First-principles data

Compound  Case  Method  Remark  Film energy relative to the wurtzite-type film [meV per formula unit]
layered hexagonal GaN alloyed with B (16.7% of the cation sublattice), flat layers imposed  clamped to the wurtzite phase's (0001) plane at -3% biaxial strain, one quasi-random Ga40B8N48 cell  PBEsol  not checked against measurements  448.7
layered hexagonal GaN alloyed with In (33.3% of the cation sublattice), flat layers imposed  clamped to the wurtzite phase's (0001) plane at 0% biaxial strain, one quasi-random Ga32In16N48 cell  PBEsol  not checked against measurements  497.8
layered hexagonal Al0.67Sc0.33N alloyed with B (16.7% of the cation sublattice), flat layers imposed  clamped to the wurtzite phase's (0001) plane at +1% biaxial strain, one quasi-random Al24Sc16B8N48 cell  HSE06 on r2SCAN+rVV10 geometries  not checked against measurements  183.0
layered hexagonal Al0.75Sc0.25N alloyed with Y (8.33% of the cation sublattice), flat layers imposed  clamped to the wurtzite phase's (0001) plane at +2% biaxial strain, one quasi-random Al32Sc12Y4N48 cell  r2SCAN+rVV10  not checked against measurements  159.4
layered hexagonal Al0.75Sc0.25N alloyed with La (8.33% of the cation sublattice), flat layers imposed  clamped to the wurtzite phase's (0001) plane at 0% biaxial strain, one quasi-random Al32Sc12La4N48 cell  LDA  not checked against measurements  300.0
(Mg, Ta) co-doped layered hexagonal AlN with 16.7% Mg and 8.33% Ta on the cation sites, layers held flat  clamped to the wurtzite phase's (0001) plane at -1% biaxial strain, one quasi-random Al36Mg8Ta4N48 cell  LDA  not checked against measurements  359.5
layered hexagonal (held flat) GaN with Sc on 50% of the cation sites  clamped to the wurtzite phase's (0001) plane at +1% biaxial strain, one quasi-random Ga24Sc24N48 cell  PBEsol  not checked against measurements  113.1
layered hexagonal GaN alloyed with Sc (33.3% of the cation sublattice), flat layers imposed  clamped to the wurtzite phase's (0001) plane at -1% biaxial strain, one quasi-random Ga32Sc16N48 cell  PBEsol  not checked against measurements  359.6
layered hexagonal Al0.75Sc0.25N alloyed with Ga (8.33% of the cation sublattice), flat layers imposed  clamped to the wurtzite phase's (0001) plane at +3% biaxial strain, one quasi-random Al32Sc12Ga4N48 cell  PBEsol  not checked against measurements  94.1
layered hexagonal (held flat) GaN with Y on 8.33% of the cation sites  clamped to the wurtzite phase's (0001) plane at -1% biaxial strain, one quasi-random Ga44Y4N48 cell  PBEsol  not checked against measurements  525.3
layered hexagonal AlN alloyed with In (8.33% of the cation sublattice), flat layers imposed  clamped to the wurtzite phase's (0001) plane at +3% biaxial strain, one quasi-random Al44In4N48 cell  HSE06 on r2SCAN+rVV10 geometries  not checked against measurements  257.9
layered hexagonal GaN alloyed with Gd (8.33% of the cation sublattice), flat layers imposed  clamped to the wurtzite phase's (0001) plane at +2% biaxial strain, one quasi-random Ga44Gd4N48 cell  r2SCAN+rVV10  not checked against measurements  423.2